When an O atom (neighbours Ga at 1.81 Å (which has 4 O), Zn at 1.86 Å (3 O), Zn at 2.03 Å (4 O); 3.14 Å from the defect) at an O vacancy (charge 0; the missing O was bonded to 1 In, 1 Ga and 1 Zn; nearest metals In at 1.6 Å, Ga at 1.7 Å, Zn at 2.2 Å, Zn at 3.0 Å and Ga at 3.6 Å) in amorphous InGaZnO4 (1 eV broadening, energy scale calibrated to ZnO's measured peak) is calculated with LAK with a full core hole on r²SCAN geometries (remark: not checked against measurements; a learned potential made the glass), the peak cross-section of the O K-edge absorption (1st of 2 peaks) is 1.02 Mb and the peak cross-section of the O K-edge absorption (2nd of 2 peaks) is 0.44 Mb.